- CuRh5Zn4 (P4/mmm): r2SCAN Vzz(Cu) 0.51 ×10²¹ V/m², EFG asymmetry (Cu) 0.00, Cu NQCC (absolute value) 2.69 MHz, highest zero-field quadrupole resonance frequency of the Cu nuclei 1.35 MHz
- Pd6Zn5Zr (Cmmm): r2SCAN elastic constant C44 78.6 GPa, elastic constant C55 62.6 GPa, elastic constant C66 79.4 GPa